Crystal  System  Theory  Remark  O(film)–Ta(electrode) contacts per unit interface area [per nm²]  Minimum d(O–Ta) across the interface (film O, electrode Ta) [angstrom]  Mean contact distance between the film's oxygen and the electrode's tantalum atoms [angstrom]  Zr(film)–Ta(electrode) contacts per unit interface area [per nm²]  Minimum d(Zr–Ta) across the interface (film Zr, electrode Ta) [angstrom]  Mean contact distance between the film's zirconium and the electrode's tantalum atoms [angstrom]
shorted metal-ferroelectric-metal structure of Pca2_1 Hf0.5Zr0.5O2(001) with Ta(110) as top and bottom electrodes  8 cation planes thick, ordered alloy, bcc Ta strained to fit the film, abrupt single-domain model, polarization counted from cubic fluorite, at the interface that the polarization points toward  r2SCAN+rVV10  not checked against measurements  8.8  2.01  2.08  17.7  2.92  3.42